Computed values

near-interface C dangling bond with three Si back-bonds at SiO<sub>2</sub> on both polar faces of 4H-SiC, in model 2, at a depth of 0.9 Å in 4H-SiC, measured from interface 2 between its C face (000-1) and SiO<sub>2</sub> / hybrid DFT (HSE06) (remark: one site in one model; this method failed its lab check) / fixed-geometry 0 → -1 level above the valence-band edge of 4H-SiC 2.33 eV / relaxation energy after the vertical transition from charge 0 to -1 0.56 eV / fixed-geometry -1 → 0 level above the valence-band edge of 4H-SiC 1.21 eV / relaxation energy after the vertical transition from charge -1 to 0 0.56 eV / ΔQ (0/-1) 1.2 amu^½ Å